Simulation summary

HSE12s predicts that orthorhombic Au4In2Pd (Cmmm, orthorhombic) has a density of states within about 0.4 eV of the Fermi level of 0.306 states/eV per atom.
DFT-PBEsol predicts that a cadmium-for-zinc substitution (Cd_Zn) (site 1 of 3) in tetragonal Pd4RhZn5 (P4/mmm, tetragonal) (1 out of 20) has a density of states within about 0.4 eV of the Fermi level of 0.288 states/eV per atom.